First-principles data

## GeSe₄Sn in P2/m, isolated sheet, 3 ML
PBE+D3(BJ) results
cleavage energy: 0.39 J m-2

## 4H-GaSe, isolated sheet, 2 ML
r²SCAN+D3(BJ) results
cleavage energy: 0.26 J m-2